Calculated properties

LDA predicts that MgZnO2 [Cm] has a minimum Zn–neighbor distance d_min of 1.929 Å.